Computed values

compound & symmetry & case & theory & remark & result \\
\hline
monoclinic SnPb$_4$S$_4$Se & C2 & Al-for-Sn substitution, 1/5 substitution & r2SCAN+rVV10 & doubtful: the cells may differ in a second way, such as a distortion that only some of them made, so their differences needn't come from the stated change & ΔE$_{sub}$ -0.61 eV \\
tetragonal Mn$_3$CrV$_4$ & P4/mmm & - & DFT-PBEsol & without LO-TO splitting & maximum zone-center phonon frequency (no LO-TO splitting) 375 cm⁻¹ \\
ScNi4As2 & P42/mnm & (001) surface, 9.3 Å film & DFT-PBEsol & - & calculated band-gap energy 0.00 eV \\
tetragonal BSi$_2$As & I-42d & (110)-oriented surface, 3.6 Å thick film & hybrid DFT (HSE06) & - & EA 4.38 eV \\
orthorhombic Ni$_3$Pt$_2$Fe$_3$ & Pmmm & neutral Fe vacancy (site 1 of 3), 32-atom host supercell, chemical potentials taken from the elemental phases & SevenNet-l3i5 (machine-learned potential) & - & formation enthalpy 0.59 eV \\
Mg8Bi & I4/mmm & (100) surface, 9.7 Å film & HSEsol+SOC & - & density of states within about 0.2 eV of the Fermi energy 0.393 states/eV per atom \\
tetragonal Ni$_6$RhW & I4/mmm & (100)-oriented surface, 7.3 Å thick film & DFT-PBEsol & - & calculated band-gap energy 0.00 eV \\
tetragonal MnCuSrGe$_2$ & I-4m2 & - & DFT-PBEsol & - & formation energy -0.33 eV atom⁻¹ \\
rhombohedral BiBaO$_3$ & R-3 & (10-10)-oriented surface, 3.6 Å thick film & hybrid DFT (HSE06) & - & calculated minimum direct energy gap 2.463 eV \\
orthorhombic MoNbTaP$_3$ & Amm2 & neutral Mo antisite on the Ta site, 30-atom host supercell, chemical potentials taken from the elemental phases & PET-OMat-S (machine-learned potential) & - & formation enthalpy 0.60 eV \\
rhombohedral PtMgO$_3$ & R3c & - & MACE-MPA-0 (machine-learned potential) & - & lowest ω$_{opt}$(Γ) (< 0 if imaginary) 165.7 cm⁻¹ \\
tetragonal PtCo$_2$Fe & P4/mmm & - & AM05 & doubtful: it includes the strain energy of another functional's geometry & formation energy -0.08 eV atom⁻¹ \\